{"compound": "CaY2GaO", "space_group": "P4/mmm", "method": "r2SCAN", "unscreened plasma energy of free electrons [eV]": 3.11, "least unscreened plasma energy over polarisations [eV]": 2.50, "lowest plasmon [eV]": 0.71, "width of clear window above plasmon [eV]": 0.12, "sunlight absorbed by an opaque piece [%]": 49, "daylight through a 10 nm film [%]": 24}
{"compound": "ThSiO4", "space_group": "I41/amd", "method": "r2SCAN shifted to the HSE06 gap", "refractive index at long wavelengths": 1.81, "electronic permittivity": 3.26, "refractive index at 589 nm": 1.83, "birefringence at long wavelengths": 0.052, "birefringence at 589 nm": 0.054, "Abbe number": 60, "measured": "refractive index 1.8 (tetragonal, single value listed)"}